CaSrZr₂O₆ (P4/mmm)
functional: PBEsol
remark: doubtful
directionally averaged hole effective mass (harmonic mean): 1.242 m0

hcp palladium (P6₃/mmc)
functional: PBEsol
D_calc: 12.05 g cm⁻³
mean NN distance: 2.723 Å
lattice parameter along the a axis: 2.723 Å
unit-cell parameter c: 4.567 Å
Pd-site bond length averaged over the 12 nearest neighbours: 2.748 Å
lab value: Pd (Fm-3m): density 11.99 g/cm³ (initial density of shock-compression samples)